{"compound": "amorphous Ga-Zn oxide (Ga:Zn = 2:1)", "system": "Ga atom (bonded to 4 O; 2.50 Å from the defect) at an O vacancy (charge +2; the missing O was bonded to 3 Ga; nearest metals Ga at 2.0 Å, Ga at 2.5 Å, Ga at 3.1 Å, Ga at 3.5 Å and Ga at 3.5 Å)", "method": "LAK on r²SCAN geometries", "remark": "such values missed their lab check; a learned potential made the glass", "⁷¹Ga quadrupolar coupling constant C_Q [MHz]": 16.9}
{"compound": "amorphous indium gallium oxide with an atomic In:Ga ratio of 1:5", "system": "Ga atom (bonded to 4 O; 3.61 Å from the defect) at an O vacancy holding one H (charge -1; as H on metal; the missing O was bonded to 1 In and 2 Ga; nearest metals Ga at 1.3 Å, Ga at 1.8 Å, In at 2.4 Å, Ga at 3.1 Å and Ga at 3.6 Å)", "method": "HSE06 on r²SCAN geometries", "remark": "such values missed their lab check; a learned potential made the glass; the structure isn't a minimum in HSE06; it may ionize in a larger cell; metals trap two of the electrons, and in HSE06 such forms are almost never as stable as charge +1", "⁷¹Ga quadrupolar coupling constant C_Q [MHz]": 12.5}
{"compound": "amorphous gallium zinc oxide with an atomic Ga:Zn ratio of 5:1", "system": "Ga atom (bonded to 5 O; 2.56 Å from the defect) at interstitial H (charge +1; as a hydroxyl; nearest metals Ga at 2.5 Å, Ga at 2.6 Å, Ga at 2.6 Å, Ga at 2.7 Å and Ga at 3.3 Å)", "method": "LAK on r²SCAN geometries", "remark": "such values missed their lab check; a learned potential made the glass; includes a lasting rearrangement of the glass", "⁷¹Ga quadrupolar coupling constant C_Q [MHz]": -20.0}
{"compound": "non-crystalline Ga2O3", "system": "Ga atom (bonded to 5 O at 1.86 to 2.13 Å), defect-free quenched configuration #8", "method": "HSE06 on r²SCAN geometries", "remark": "such values missed their lab check; a learned potential made the glass", "⁷¹Ga quadrupolar coupling constant C_Q [MHz]": -19.5}